Computed values

Compound, Symmetry, Case, Functional, DOS within ~0.4 eV of E_F [states/eV per atom]
Rh3Ir3Sc2B4, P2/m, "Co incorporated on the Rh sublattice (site 1 of 3), substitution level 1/6", BEEF-vdW, 0.426
AlRh5Mg2B2, P4/mbm, "C incorporated on the B sublattice, substitution level 1/8", BEEF-vdW, 0.272
Pt12Si3Ge, Cm, -, MS-PBEl, 0.352
ditungsten carbide, P-31m, "Na incorporated on the W sublattice, substitution level 1/18", r2SCAN meta-GGA, 0.440
W4VTiN6, Pm, "O incorporated on the N sublattice (site 4 of 6), substitution level 1/12", GGA-PBEsol, 0.471
PdTiGe, P-6m2, "neutral Ti on the Ge site, 36-atom simulation cell", GGA-PBEsol, 0.738
Hf4N3, R3m, "Nb incorporated on the Hf sublattice (site 2 of 4), substitution level 1/16", optB88-vdW, 0.430
Pt4ScCa2Si3, C222, -, GGA-PBEsol, 0.549